Calculated properties

r2SCAN run on LaAuGa2 [Cmcm] finished: shortest Ga–Ga distance = 2.50 angstrom, closest Au–Ga contact distance = 2.54 angstrom, closest La–Au contact distance = 3.33 angstrom
r2SCAN+U run on Ba2FeCmO6 [Fm-3m] finished: absolute value of the spin moment μ_S at the Fe site (SOC included) = 3.71 μB, magnitude of the Cm spin magnetic moment with spin-orbit coupling = 5.30 μB, net spin moment with SOC = 9.83 μB per formula unit
r2SCAN+U shifted to the HSE06 gap run on MgV3O8 [C2/c, #15] finished: E_onset (direct absorption, α = 1/μm) = 2.98 eV, calculated absorption onset energy minus bandgap = 0.04 eV, E_onset (direct absorption, α = 10/μm) = 3.39 eV, direct-transition absorption coefficient α(589 nm) = 0.00 per μm, η_max of an ideal 0.5 μm thick solar cell (direct transitions only) = 4.6 %
r2SCAN run on Sr2Ti6O11N2 [Cm] finished: electron effective mass for density of states calculations = 3.8 mₑ, N_C (300 K) = 1.8e+20 cm⁻³, gap to the next-higher conduction band = 0.21 eV, effective hole mass = 10 mₑ, effective hole mass for density of states calculations = 8.4 mₑ, effective valence band density of states (300 K) = 6.1e+20 cm⁻³